Computed values

(100) surface of copper, initially bare, with 1.0 chlorine atoms added per square nanometer, recoil ejection of CuCl from the surface, kick along the outward normal to the group CuCl as a whole with ligands that it shared with its neighbours, which has 8 Cu-Cu and 3 Cl-Cu bonds to the surface and whose Cu lies 1.67 Å below the highest atom, 1.01 nm² cell at 0 K, one trajectory after a recoil of 5.193 eV; r²SCAN molecular dynamics; kinetic energy of the CuCl along the normal (at 16.71 fs) 4.56 eV; kinetic energy of the CuCl along the normal (at 34.89 fs) 3.55 eV; kinetic energy of the CuCl along the normal (at 54.19 fs) 2.69 eV; kinetic energy of the CuCl along the normal (at 80.81 fs) 1.88 eV; kinetic energy of the CuCl along the normal (at 107.09 fs) 1.32 eV; kinetic energy of the CuCl along the normal (at 142.27 fs) 0.80 eV